DFT results

a substrate-free ZrO2 film 6 cation layers thick, cut parallel to the (-111) plane of the monoclinic P21/c crystal (bare, doped with 2 Ga for Zr and 1 O vacancy per 44 Å² cell, dopants in the outermost cation layer) was studied in LDA on r2SCAN+rVV10 geometries (remark: not checked against measurements), where its solution energy (taking up β-Ga2O3 and giving off monoclinic ZrO2) equals 0.531 eV per Ga and its change on doping in the vacuum-level step (face near the dopants minus far face) equals 0.26 eV.